DFT results

According to r2SCAN+U shifted to the HSE06 gap, MnScF5 [C2/c] has a refractive index at long wavelengths of 1.48, an electronic permittivity of 2.19, a refractive index at 589 nm of 1.49, a birefringence at long wavelengths of 0.043, a birefringence at 589 nm of 0.046 and a Abbe number of 66.

At the r2SCAN shifted to the HSE06 gap level, KLiPu2O4 [Cmcm] shows a refractive index at long wavelengths of 2.13, an electronic permittivity of 4.52, a refractive index at 589 nm of 2.43, a birefringence at long wavelengths of 0.282, a birefringence at 589 nm of 0.743 and an onset of direct absorption at 1 per μm of 2.27 eV.

According to r2SCAN shifted to the HSE06 gap + spin-orbit coupling, Ca3BiP [C2/c] has a refractive index at long wavelengths of 3.07, an electronic permittivity of 9.42, a refractive index at 589 nm of 4.01, a birefringence at long wavelengths of 0.078, a birefringence at 589 nm of 0.263 and an onset of direct absorption at 1 per μm of 1.29 eV.

At the r2SCAN shifted to the HSE06 gap level, Ac2UO6 [Immm] shows a refractive index at long wavelengths of 2.24, an electronic permittivity of 5.02, a refractive index at 589 nm of 2.34, a birefringence at long wavelengths of 0.022, a birefringence at 589 nm of 0.038 and a Abbe number of 15.

According to r2SCAN shifted to the HSE06 gap, AlIrHfMg [F-43m, no. 216] has a refractive index at long wavelengths of 3.96, an electronic permittivity of 15.7, a refractive index at 589 nm of 5.09, an onset of direct absorption at 1 per μm of 2.06 eV, a calculated onset above band gap of 0.54 eV and an onset of direct absorption at 10 per μm of 2.33 eV.

At the r2SCAN+U shifted to the HSE06 gap level, potassium cobalt formate [P6_322, no. 182] shows a refractive index at long wavelengths of 1.54, an electronic permittivity of 2.37, a refractive index at 589 nm of 1.56, a birefringence at long wavelengths of 0.088, a birefringence at 589 nm of 0.095 and a Abbe number of 46.

At the r2SCAN+U shifted to the HSE06 gap level, Ti11O14 [P-1, no. 2] shows a refractive index at long wavelengths of 3.75, an electronic permittivity of 14.0, a refractive index at 589 nm of 2.58, a birefringence at long wavelengths of 0.855, a birefringence at 589 nm of 0.733 and an onset of direct absorption at 1 per μm of 1.01 eV.

At the r2SCAN+rVV10 shifted to the HSE06 gap level, CdTlBrCl2 [Cmcm, no. 63] shows a refractive index at long wavelengths of 2.00, an electronic permittivity of 4.00, a refractive index at 589 nm of 2.06, a birefringence at long wavelengths of 0.045, a birefringence at 589 nm of 0.049 and a Abbe number of 21.

At the r2SCAN+U shifted to the HSE06 gap level, VFeF6 [R-3, no. 148] shows a refractive index at long wavelengths of 1.67, an electronic permittivity of 2.78, a refractive index at 589 nm of 1.78, a birefringence at long wavelengths of 0.019, a birefringence at 589 nm of 0.028 and an onset of direct absorption at 1 per μm of 2.70 eV.

According to r2SCAN+U shifted to the HSE06 gap, ZrU2K3O9 [P3m1, no. 156] has a refractive index at long wavelengths of 2.02, an electronic permittivity of 4.06, a refractive index at 589 nm of 2.07, a birefringence at long wavelengths of 0.004, a birefringence at 589 nm of 0.006 and a Abbe number of 25.

According to r2SCAN+rVV10 shifted to the HSE06 gap, YHo2K3Se6 [C2/m, no. 12] has a refractive index at long wavelengths of 2.27, an electronic permittivity of 5.15, a refractive index at 589 nm of 2.41, a birefringence at long wavelengths of 0.119, a birefringence at 589 nm of 0.162 and a Abbe number of 12.

At the r2SCAN+rVV10 shifted to the HSE06 gap level, TiPu3Tl4S8 [R-3m, no. 166] shows a refractive index at long wavelengths of 2.77, an electronic permittivity of 7.67, a refractive index at 589 nm of 3.77, a birefringence at long wavelengths of 0.165, a birefringence at 589 nm of 0.979 and an onset of direct absorption at 1 per μm of 1.95 eV.

According to r2SCAN+rVV10 shifted to the HSE06 gap, AlNa3Se3 [P2_1/c, no. 14] has a refractive index at long wavelengths of 2.06, an electronic permittivity of 4.23, a refractive index at 589 nm of 2.14, a birefringence at long wavelengths of 0.023, a birefringence at 589 nm of 0.028 and a Abbe number of 17.

According to r2SCAN+U+rVV10 shifted to the HSE06 gap, VAgCs2Cl6 [C2/m, no. 12] has a refractive index at long wavelengths of 1.81, an electronic permittivity of 3.26, a refractive index at 589 nm of 1.86, a birefringence at long wavelengths of 0.053, a birefringence at 589 nm of 0.097 and an onset of direct absorption at 1 per μm of 2.58 eV.

At the r2SCAN+rVV10 shifted to the HSE06 gap level, C11H12Br2N2Pd [P-1, no. 2] shows a refractive index at long wavelengths of 1.92, an electronic permittivity of 3.68, a refractive index at 589 nm of 2.01, a birefringence at long wavelengths of 0.305, a birefringence at 589 nm of 0.371 and an onset of direct absorption at 1 per μm of 2.69 eV.

At the r2SCAN+rVV10 shifted to the HSE06 gap level, NaReH2Cl8 [P-1] shows a refractive index at long wavelengths of 2.58, an electronic permittivity of 6.67, a refractive index at 589 nm of 2.08, a birefringence at long wavelengths of 1.158, a birefringence at 589 nm of 0.293 and an onset of direct absorption at 1 per μm of 0.92 eV.